DFT results

* Ag2AuSbS4 (#121): HSE06 mean atomic volume 24.2 Å3/atom
* GdAg3 (Pmmn): r2SCAN calculated density 9.74 g/cm^3, decomposition energy (negative if stable) 6 meV per atom, cohesive energy (E_coh) 3.36 eV per atom, density of states at the Fermi energy 0.42 per eV per atom
* antiperovskite La3SnN: r2SCAN shear modulus μ 44 GPa, Young's modulus E 111 GPa
* rock-salt PbTe (Fm-3m): HSE06+D3 net magnetization 0.00 μ_B/atom
* AlI3Cl6(111) slab (#15): r2SCAN+rVV10 surface energy per unit area 0.15 J/m²
* smithsonite (ZnCO3), start: HSE06: G0W0@HSE06 with spin-orbit coupling calculated electronic band gap 7.46 eV
* Y15Ag16GaSe32 (#1): revTPSS calculated density 6.08 g/cm^3
* Ga36Se35S (#156): HSE06+D3 formation enthalpy -0.67 eV per atom
* SrAg4Ga2 (Cmmm): r2SCAN+rVV10 shear modulus μ 27 GPa, Young's modulus E 73 GPa
* BaSiF6 (F-43m): an estimate of Ce³⁺'s light (r2SCAN+U ΔSCF and a learned potential's force constants, scaled to measurement) estimated photon energy of 5d → 4f emission from trivalent cerium 5.12 eV
* L12 NbZn3(310) slab (#221): r2SCAN+rVV10 surface energy per unit area 2.47 J/m²
* Ba2Hf7O16 (#148): r2SCAN+rVV10 bulk modulus 201 GPa
* orthorhombic Y2TiO5: PBEsol ⟨γ⟩_Wulff 0.98 J/m², area fraction of the dominant facet family in the Wulff shape 52 %, flatness of the crystal's equilibrium form 1.25, elongation of the Wulff shape 1.12, sphericity of the equilibrium crystal shape 0.86, E_f of a 5 nm nanoparticle -3.415 eV per atom
* Ba2Ge2Te5(101) slab (#33): r2SCAN+rVV10 surface energy per unit area 0.50 J/m²
* ZrTa3B4(001) slab (#25), slab: large: RPBE Ead of O using RPBE -2.18 eV
* Pb3SnS4 (#221): r2SCAN+rVV10 bulk modulus 61 GPa